DFT results

HSE06 run on h-BN in P63/mmc, Al on B's site, at the measured lattice, charge -1, spin 1/2, about Cs symmetry, nucleus: N with 2 B at 1.41 Å and 1 Al at 1.78 Å, 3.63 Å from the atom with the most spin, mean of 2 alike (remark: this charge is never the stable one) finished: integrated p spin density inside the atomic PAW sphere = 0.004 electrons
HSE06 run on monoclinic HfO2 in P21/c, Tc on Hf's site, charge +1, spin 1, about C1 symmetry, nucleus: O with 1 Tc at 2.13 Å, 3 Hf at 2.19 to 2.27 Å and 2 O at 2.42 to 2.44 Å, 2.13 Å from the atom with the most spin finished: isotropic ¹⁷O hyperfine constant A_iso = 2.08 MHz, axial component of the ¹⁷O hyperfine tensor, (A∥ − A_iso)/2 = 3.43 MHz, nuclear quadrupole coupling constant of ¹⁷O = -4.33 MHz, quadrupolar asymmetry parameter η_Q = 0.17, net unpaired spin inside the atomic Voronoi polyhedron = -0.004 electrons, integrated s spin density inside the atomic PAW sphere = -0.001 electrons